Within r²SCAN on HSE06 geometries, the (Li_Al + Y_Al) complex in wurtzite AlN (charge -1, spin 1/2, about Cs symmetry, nucleus: Al with 4 N at 1.84 to 1.91 Å, 4.67 Å from the atom with the most spin, mean of 2 alike) (remark: the isotropic part lacks core polarization) is found to have an isotropic ²⁷Al hyperfine coupling a of 1.64 MHz and an axial ²⁷Al hyperfine coupling b (A∥ = a + 2b) of 1.16 MHz.